{"formula": "NaYF4", "sg": "R-3m, no. 166", "case": "(11-20)-oriented surface, slab thickness = 5.9 Å", "xc": "GGA-PBE", "IP [eV]": 8.06}
{"formula": "MoSi2-type Cr2Al", "case": "(1 1 0)-oriented surface, slab thickness = 4.1 Å", "xc": "GGA-PBEsol", "remark": "doubtful", "computed Eg [eV]": 0.00}
{"formula": "BaHfFe2Si2", "sg": "P4mm, no. 99", "case": "neutral hafnium-site vacancy, supercell size: 24 atoms", "xc": "GGA-PBE", "average outward relaxation of the first-neighbor shell around the defect [Å]": -0.019, "maximum host-atom displacement Δr_max [Å]": 0.089}
{"formula": "hexagonal Pt2Si", "case": "(10-10)-oriented surface, slab thickness = 22.5 Å", "xc": "r²SCAN", "DOS near EF (about ±0.2 eV) [states/eV per atom]": 0.228}
{"formula": "V3MoCo4Si4", "sg": "P-43m", "xc": "GGA-PBE", "ΔEf [eV atom⁻¹]": -0.46}
{"formula": "AlB2P3", "sg": "Cmc21, no. 36", "case": "(1 1 0)-oriented surface, slab thickness = 10.3 Å", "xc": "PBE0@PBE", "computed minimum vertical band gap [eV]": 3.019}
{"formula": "Ru3Pt5", "sg": "C2/m, no. 12", "case": "neutral ruthenium-site vacancy (next to 4 Pt and 8 Ru), in the ruthenium-rich limit, using a cell of 24 atoms", "xc": "optB88-vdW", "remark": "doubtful: it includes the strain energy of another functional's geometry", "formation enthalpy [eV]": 1.59}
{"formula": "SnSb2Te4", "sg": "R-3m", "case": "sheet, 2 layers", "xc": "HSE", "electron affinity χ [eV]": 4.25}
{"formula": "HfZrCoNi3Si4", "sg": "P2, no. 3", "xc": "SevenNet-l3i5 (machine-learned potential)", "volume per atom [A^3/atom]": 13.7}
{"formula": "Mg2NiZnSn2", "sg": "R3m, no. 160", "xc": "GGA-PBEsol", "volume per atom [A^3/atom]": 19.8}
{"formula": "NaCuSe", "sg": "P4/nmm", "xc": "GGA-PBEsol", "remark": "doubtful: the gap is so narrow that the bands may be crossed or inverted", "computed minimum vertical band gap [eV]": 0.019}
{"formula": "ZrTiSi2", "sg": "Pmn21, no. 31", "xc": "LDA", "ΔEf [eV atom⁻¹]": -0.91}
{"formula": "ZnSnO3", "sg": "C2/m, no. 12", "case": "(1 0 0)-oriented surface, slab thickness = 19.0 Å", "xc": "GGA-PBE", "mean nearest-neighbor separation [Å]": 1.984, "film thickness measured between the outermost atomic centers [Å]": 16.98, "shortest nearest-neighbor distance [Å]": 1.925}
{"formula": "MgZn3O4", "sg": "R3m, no. 160", "case": "neutral zinc-site vacancy (site 3 of 3), supercell size: 32 atoms", "xc": "GGA-PBE", "average outward relaxation of the first-neighbor shell around the defect [Å]": 0.184, "maximum host-atom displacement Δr_max [Å]": 0.239}
{"formula": "Re3MoO12", "sg": "P4/mmm, no. 123", "case": "substitutional chlorine impurity at the oxygen site (site 4 of 4), 1 in every 24 substituted", "xc": "WC", "DOS near EF (about ±0.4 eV) [states/eV per atom]": 0.239}
{"formula": "CoNiSi2", "sg": "Pmc21, no. 26", "case": "(1 1 0)-oriented surface, slab thickness = 11.0 Å", "xc": "GGA-PBEsol", "remark": "doubtful: it includes the strain energy of another functional's geometry", "surface energy γ [J/m²]": 2.00}